Calculated properties

According to optB88-vdW, MnNi in Amm2, orthorhombic (+3% strain along the [010] axis, no transverse cell relaxation) has a highest spin moment of any atom of 2.560 μ_B, an energy relative to the unstrained structure of 4.644 meV per atom and a σ_uniaxial (tensile > 0) of 3.468 GPa.
At the HSEsol level, Ba3Ru2SnO9 in Cmmm, orthorhombic shows a highest spin moment of any atom of 1.168 μ_B.
At the GGA-PBEsol level, K3NaFeCl6 in R-3m, rhombohedral shows a highest spin moment of any atom of 3.477 μ_B.
According to PBE+U, GdNi4As12 in Im-3, cubic has a highest spin moment of any atom of 6.960 μ_B.